r²SCAN+rVV10 gives KBeP₃O₉ (P2₁2₁2₁, no. 19) a formation enthalpy of -2.52 eV atom⁻¹.